First-principles data

| Formula | Symmetry | System | Functional | Remark | Heat of formation [eV atom⁻¹] | measured |
|---|---|---|---|---|---|---|
| cubic rubidium selenide | - | - | PBEsol | - | -1.06 | - |
| CsSnCl2Br | P4/mmm | - | PBEsol | - | -1.43 | - |
| ZnInPS | #160 | - | BLYP | - | -0.56 | - |
| HfZrCoP | #6 | 1/1 superlattice | MACE-MPA-0 (machine-learned potential) | - | -0.94 | - |
| beta-nickel monosulfide | - | - | LAK | doubtful: it includes the strain energy of another functional's geometry | -0.42 | formation enthalpy = -82 kJ/mol (millerite, 298.15 K) |
| CoCl2 (cobalt dichloride) | - | 2D slab | r²SCAN | doubtful: it includes the strain energy of another functional's geometry | -1.02 | - |
| YInN2 | #166 | - | LDA | - | -1.07 | - |
| PdPtGeSi | #26 | 1/1 superlattice | TPSS | - | -0.51 | - |
| In3PAs2 | #44 | - | SevenNet-l3i5 (machine-learned potential) | - | -0.24 | - |
| ZrHfCN | #123 | - | PBEsol | - | -1.50 | - |
| SiGeTeS3 | P2 | 2 + 2 superlattice | PET-MAD-S 1.6+D3(BJ) (machine-learned potential) | - | -0.49 | - |
| Y3SiGeF | #115 | 2/2 superlattice | PBEsol | - | -1.22 | - |
| MnRuO3 | #161 | - | r²SCAN | doubtful: it includes the strain energy of another functional's geometry | -1.50 | - |
| AlVSe2S2 | #10 | 2/2 superlattice | LDA | doubtful: it includes the strain energy of another functional's geometry | -0.86 | - |
| ZrTiCr2N4 | #123 | 2/2 superlattice | PBE | - | -1.04 | - |
| Al2VSbO8 | #156 | 2/2 superlattice | MS2 | doubtful: it includes the strain energy of another functional's geometry | -2.35 | - |
| BaSrPt2P2 | #164 | - | PET-OMat-S (machine-learned potential) | - | -1.07 | - |
| Fe2PdPtNi4 | Pmm2 | 1 + 1 superlattice | PBEsol | - | -0.09 | - |
| MnNiSi | #194 | - | PET-OMat-S (machine-learned potential) | - | -0.45 | - |
| BaSrZrTiO6 | Pm | 1 + 1 superlattice | PBEsol | - | -3.28 | - |
| SbAlNAs | #156 | - | PBE | - | 0.07 | - |
| Ta2HfNbV2C4 | Pc | 2 + 2 superlattice | r²SCAN | - | -0.67 | - |
| HfTiTaNbN4 | P2/m | 1 + 1 superlattice | PBEsol | - | -1.57 | - |
| LaNi2Ge2 | I4/mmm | - | PBE | - | -0.69 | - |
| BaPBr | Cc | - | LDA | doubtful: it includes the strain energy of another functional's geometry | -1.04 | - |
| MgCdSeS | #7 | 2/2 superlattice | PBEsol | - | -0.95 | - |
| Pb2HfZrO6 | #99 | 1/1 superlattice | SevenNet-l3i5+D3(BJ) (machine-learned potential) | - | -2.55 | - |
| SbNbC2 | - | 2D slab | SCAN | doubtful: it includes the strain energy of another functional's geometry | 0.59 | - |
| Sc2AlGaO6 | R3 | - | PBE | - | -2.93 | - |
| ScHgInC2 | #115 | - | PBE | - | 0.88 | - |
| Ti2Zr2SiGe | C2/m | 2 + 2 superlattice | r²SCAN | - | -0.69 | - |
| ScNbO4 | Cmmm | - | SevenNet-0 (machine-learned potential) | - | -3.00 | - |